Simulation summary

Compound	Symmetry	Case	Method	Remark	Result
β-tin(IV) nitride	-	-	PET-OMat-S (machine-learned potential)	without LO-TO splitting	highest optical phonon frequency at Γ 734 cm⁻¹
HfTi2N3	P-3m1	(10-10) surface, 5.3 Å film	SevenNet-l3i5 (machine-learned potential)	-	surface formation energy 2.45 J m⁻²
Hf2ZrS3Se3	Cm	sheet, 2 layers	DFT-LDA	-	ionization energy 5.94 eV
body-centered tetragonal zinc(II) oxide	-	O-site N, 1/16 substitution	GGA-PBEsol	-	substitutional energy 4.43 eV
germanium(IV) nitride	I4̄3d	neutral N vacancy defect, cell size N_atoms = 28	GGA-PBEsol	-	mean outward displacement of first-shell atoms from the defect site -0.102 angstrom; maximum change in position of a host atom 0.142 angstrom
As3 Ga5 In1 P3	Pm	-	GGA-PBEsol	-	length of lattice vector a 6.884 angstrom; unit cell dimension b 3.975 angstrom; c-axis lattice parameter 9.738 angstrom; density 4.868 g/cm3; average nearest-neighbor distance 2.391 angstrom; conventional-cell β 90.06 deg
antimony(III) telluride	R3̄m	two-dimensional crystal, 2-layer	r²SCAN+rVV10	-	conduction band minimum below the vacuum level 4.23 eV
As3 In5 N2	R3m	(112̄0)-oriented surface, 5.9 Å thick layer	r²SCAN	-	computed minimum direct band gap 0.749 eV
tungsten dioxide	P6₃/mmc	two-dimensional crystal, 3-layer	PBE0@PBE	-	computed band gap 2.53 eV
TaNb5N6	P-62m	(10-10) surface, 8.9 Å film	GGA-PBE	-	mean density of states in a window of roughly ±0.2 eV centred on EF 0.574 states/eV per atom
Mo1 W1	-	(001)-oriented film, film thickness ~10 Å, {211}-oriented with respect to the parent cubic axes, Ge in place of the outermost W	GGA-PBE	-	mean density of states in a window of roughly ±0.2 eV centred on EF 0.531 states/eV per atom
Si5C3	-	sheet	DFT-LDA	doubtful: the cell and its end members may not have kept one structure	formation energy with respect to pure C and Si sheets of the same structure 254.2 meV per atom
Pt1 Se1 Te1	P3m1	(112̄0)-oriented surface, 9.8 Å thick layer	GGA-PBEsol	-	mean density of states in a window of roughly ±0.2 eV centred on EF 0.301 states/eV per atom
Al1 As2 Cu1 Li2	R3m	(112̄0)-oriented surface, 8.3 Å thick layer	GGA-PBE	-	ionization energy 3.78 eV
Mg1 O4 Zn3	P3m1	(112̄0)-oriented surface, 6.5 Å thick layer	PET-OMat-S+D3(BJ) (machine-learned potential)	-	surface formation energy 1.32 J m⁻²
Cu1 F4 Na2	P2₁/c	neutral O interstitial, cell size N_atoms = 28	GGA-PBEsol	-	largest local spin magnetic moment μ_spin 0.823 μB
3C-silicon carbide	-	(110)-oriented surface, H-terminated 12.3 Å slab	HSE06@PBE	-	conduction band minimum below the vacuum level 2.94 eV
Hf2 O8 Si1 Sn1	P2	-	GGA-PBE	-	Debye temperature from elastic wave velocities 490.1 K
Pd	Fm-3m	(111) surface, 8.9 Å film	GGA-PBEsol	-	average nearest-neighbor distance 2.739 angstrom; slab thickness d between the centres of the outermost atoms 6.726 angstrom; minimum interatomic distance 2.734 angstrom
thallium bismuth sulfide	R3̄m	(112̄0)-oriented surface, 6.1 Å thick layer	GGA-PBE	doubtful: it includes the strain energy of another functional's geometry	surface formation energy 0.48 J m⁻²
A15 Ta₃Ge	-	-	GGA-PBE	doubtful	mean density of states in a window of roughly ±0.4 eV centred on EF 0.895 states/eV per atom
magnesium telluride	P6₃mc	(101̄0)-oriented surface, 4.0 Å thick layer	PBE+D3	-	conduction band minimum below the vacuum level 3.01 eV
Ni2Si	Pnma	Al substituting for Si, 25% Al	revTPSS	-	mean density of states in a window of roughly ±0.4 eV centred on EF 0.422 states/eV per atom
Co2 S4 Zn1	Fd3̄m	-	r²SCAN	-	computed max. energy gap near EF 1.009 eV; computed energy separation between the highest filled and lowest empty states 1.009 eV